Calculated properties

r²SCAN gives Zr$_3$Pt$_3$Zn$_2$Al (Amm2) a Zr 4d PDOS per atom integrated over occupied states of 3.1, a mean energy of the filled zirconium 4d states measured from the Fermi level of -2.60 eV, a Pt 5d PDOS per atom integrated over occupied states of 9.0, a mean energy of the filled platinum 5d states measured from the Fermi level of -4.08 eV, a Zn 3d PDOS per atom integrated over occupied states of 9.9 and a mean energy of the filled zinc 3d states measured from the Fermi level of -7.29 eV.
r²SCAN predicts that BaMg$_3$Zn$_2$ (C2/m) has a nearest-neighbour spacing d(Zn–Zn) of 2.52 angstrom, a first-neighbor distance r(Mg–Zn) of 2.77 angstrom and a first-neighbor distance r(Ba–Zn) of 3.60 angstrom.